formula & symmetry & case & method & remark & result \\
\hline
amorphous InGaO_x (In/Ga = 1/5) & - & O atom (bonded to 3 Ga at 1.87 to 1.88 Å), defect-free, quenched sample 4 & r2SCAN meta-GGA & such values missed their lab check; a learned potential made the glass & quadrupole coupling C_Q of ¹⁷O 6.55 MHz; field-gradient asymmetry η 0.27 \\
zirconium trialuminide & I4/mmm, tetragonal & free-standing [100] nanowire (d = 0.94 nm), D023 structure, 16 atoms per repeat, as Al12Zr4 & PBEsol on rescaled r²SCAN geometries & not checked against measurements & excess energy over the bulk crystal (0 K) 0.937 eV/atom; excess energy per nominal surface area (0 K) 2.05 J/m² \\
Ta + Pb system (two neutral atoms in free space) & - & lowest electronic state found & scalar-relativistic r²SCAN & - & highest occupied orbital energy (1 Å apart) -4.82 eV; highest occupied orbital energy (1.1 Å apart) -4.67 eV; highest occupied orbital energy (1.2 Å apart) -5.32 eV; highest occupied orbital energy (1.3 Å apart) -5.07 eV; highest occupied orbital energy (1.4 Å apart) -4.91 eV; highest occupied orbital energy (1.5 Å apart) -4.77 eV \\
gaseous Ge(Me-amd)2 & - & name: bis(N,N'-dimethylacetamidinato)germanium & ωB97M-V//ωB97X-D3(BJ) & not checked against measurements; the ion is at best metastable & adiabatic electron affinity (the anion is rearranged) -0.84 eV; anion vertical detachment energy (the anion is rearranged) 0.45 eV \\
additional Rh atom in organosilicate glass (SiCOH) with a 25% fraction of CH$_{2}$ bridging groups & - & mean over cells' lowest sites & r2SCAN meta-GGA & not checked against measurements; the glass is a bond-switching model & transition level above valence band (+1/0) 1.99 eV; transition level above valence band (0/-1) 3.40 eV \\
4H-SiC & P63mc & B on C's site next to a vacancy of Si, on the hexagonal site of Si and the quasi-cubic site of C, net spin 1 μB at charge 0 and 2 μB at charge -1, in a metastable form at charge 0 & HISS & the same atoms are lower as another defect; may be a broken-symmetry spin state; this method missed its lab check & transition level above valence band (0/-1) 1.53 eV; transition level below conduction band (0/-1) 2.15 eV \\
CH$_{3}$CH$_{2}$I* → C$_{2}$H$_{5}$* + I* on Ru(0001) precovered with 4.9 I/nm² & - & 1.02 nm² cell & harmonic transition-state theory on RPBE//rev-vdW-DF2 & further bonds break past the saddle & log10 of the backward rate constant in s⁻¹ (300 °C, per site at unit coverages) 7.7 \\
clean (110) AlAs & - & reaction Te(C2H5)2(g) → TeC2H5* + C2H5* (dissociative adsorption; TeC2H5 goes to the As atom and C2H5 to the Al atom) at two bonded surface atoms (bare Al and bare As), 1.36 nm² cell & r²SCAN+rVV10 & charges from the smooth valence density & total Bader charge of the atoms that came from the gas (at the transition state) -0.42 e; total Bader charge of the atoms that came from the gas (with the products adsorbed) -0.71 e \\
zirconium-doped Zn$_{2}$SnO$_{4}$ (P$_{4122}$) with Zr substituting on 3.12% of Zn sites (7.7×10²⁰ cm⁻³) & - & periodic array of neutral dopants, site beside 6 O, at the undoped r2SCAN lattice, site symmetry 2, no spin-orbit coupling & r2SCAN meta-GGA & not checked against measurements; another form is close in energy, and other methods may prefer it & dopant scattering potential for electrons (rms matrix element times cell volume, between states 0.63 Å⁻¹ apart and 1.11 eV from the band edge) 54 eV Å³ \\
alpha-quartz silica & P3$_{2}$21, trigonal & Cu$_{\mathrm{i}}$–C$_{\mathrm{O}}$, charge +2, spin 1/2, about C1 symmetry, nucleus: O with 2 Si at 1.69 to 1.70 Å and 1 Cu at 1.89 Å, 3.24 Å from the atom with the most spin & HSE06 hybrid DFT & may be spin-contaminated & net p spin on the atom (in its PAW sphere) -0.018 electrons \\
cubic yttrium oxide & - & H$_{\mathrm{i}}$–Vac$_{\mathrm{O}}$, charge -1, C1 symmetry, local vibrational mode: the 3rd highest of 3 & RPBE at r²SCAN's lattice & - & harmonic wavenumber 993 cm-1 \\
H in place of one Al atom 4.0 Å below the Al-terminated Al3Ti(110) surface & - & H sits at the side of the vacancy, whose formation is included & BEEF-vdW on rescaled rev-vdW-DF2 geometries & the same calculation in rev-vdW-DF2 missed its lab check on pure metals & substitution energy (H taken from gaseous ½ H2, Al returned to solid Al) 2.19 eV \\
single C atom interacting with a perfect free-standing monolayer of 1H-MoS$_{2}$ & - & at the transition state for passing through & RPBE-D3(0) on r²SCAN+rVV10 geometries & bonds of the sheet break open & net spin moment 2 μB \\
CF$_{2}$C(O)O(ads) → CFC(O)O(ads) + F(ads) on the Ir(100) surface & - & - & RPBE//rev-vdW-DF2 & - & activation barrier from the adsorbed reactant 0.36 eV \\
clean C54-TiSi$_{2}$(001) & - & O atom (in C6O5W; bonded to C; O-C 1.15 Å; one of 2 alike) of reacted W(CO)6 (split into C6O5W (on Si and Ti) and O (on Si and Ti)), coverage 0.64 per nm² & r²SCAN ΔSCF on r²SCAN+rVV10 geometries & its lab check passed, but had no case like this; the thin slab distorts; the surface is metastable, as it has a lower form; other products may be lower; a charge-transfer final state, so the main line may lie higher & core-level O 1s binding energy (from the Fermi level, calibrated to one measured line) 532.79 eV \\
the aqueous equilibrium [Hg(C3H4N2)(H2O)5]²⁺ + C3H4N2 ⇌ [Hg(C3H4N2)2(H2O)2]²⁺ + 3 H2O & - & ligand, in any protonation state: pyrazole & PBE0-D3(BJ)/SMD//B3LYP-D4 with no outer waters & the same calculation in ωB97M-V/SMD missed its lab check; the method's mean absolute error on like measurements is 10.0 log units & log10 of the binding constant at 25 °C 10.3 \\